With hybrid DFT (HSE06), we obtain for F on O's site next to Si on Y's site in cubic Y2O3 (space group Ia-3) (in its lowest form at each charge) (remark: the supercell may bias an open shell's anisotropy; not checked against measurements) a transition level above the valence band top at a hydrostatic volume change of -1.5% (0/-1) of 5.198 eV, a transition level above the valence band top at a hydrostatic volume change of +1.5% (0/-1) of 4.971 eV, a transition level above the valence band top at -2% biaxial strain in the (001) plane in the most favourable orientation (0/-1) of 5.157 eV, a transition level above the valence band top at +2% biaxial strain in the (001) plane in the most favourable orientation (0/-1) of 4.818 eV, a transition level above the valence band top at -1% strain under uniaxial stress along [110] in the most favourable orientation (0/-1) of 5.127 eV and a transition level above the valence band top at +1% strain under uniaxial stress along [110] in the most favourable orientation (0/-1) of 5.065 eV.